Computed values

- β-Si3N4(0001), bare, reaction Hf(NEtMe)4 → Hf(NEtMe)3* + NEtMe* (dissociative adsorption), 1.50 nm² cell: rev-vdW-DF2//r²SCAN+rVV10 (remark: r2SCAN+rVV10 missed its lab check on barriers; other bonds change too) barrier for the reverse reaction 0.99 eV
- threefold-coordinated N with a dangling bond (bonded to two Ga and one Al) near Si3N4/Al0.25Ga0.75N interfaces on polar Al0.25Ga0.75N faces, 1.0 Å into the Al0.25Ga0.75N from interface 2, the N face, (000-1), of Al0.25Ga0.75N against Si3N4, total charge 0, reaction: N-H + H′2 → N-H′ + HH′: HISS (remark: one path at one site in one model; an end point may not be fully relaxed; more than one step, with one saddle converged; the path dips below its end; not checked against measurements) reverse energy barrier 1.68 eV